{"formula": "Al4Fe3Mn", "sg": "P4/mmm", "xc": "r2SCAN meta-GGA", "lattice parameter a [Å]": 2.862, "unit-cell edge length c [Å]": 11.99}
{"formula": "Cu8In3Mg", "sg": "Cm", "case": "Ge incorporated on the In sublattice (next to 12 Cu, 1 In and 3 Mg), substituted fraction x = 1/9", "xc": "r2SCAN meta-GGA", "lattice parameter a [Å]": 8.565, "lattice constant b [Å]": 4.944, "unit-cell edge length c [Å]": 8.603, "mean distance between the dopant and its 16 nearest neighbours [Å]": 2.915, "change in cell volume per atom [%]": -0.704}
{"formula": "Ca2MgCu4", "sg": "I4/mcm", "case": "Sc substituting for Mg, 1 in 4", "xc": "r2SCAN meta-GGA", "lattice parameter a [Å]": 7.474, "unit-cell edge length c [Å]": 10.31, "mean distance between the dopant and its 8 nearest neighbours [Å]": 2.890, "change in cell volume per atom [%]": 0.438}
{"formula": "ZrCoSi", "sg": "Pnma", "case": "Hf substituting for Zr, 1 in 8", "xc": "r2SCAN meta-GGA", "lattice parameter a [Å]": 6.443, "lattice constant b [Å]": 3.840, "unit-cell edge length c [Å]": 7.070, "mean distance between the dopant and its 16 nearest neighbours [Å]": 2.979, "change in cell volume per atom [%]": -0.370}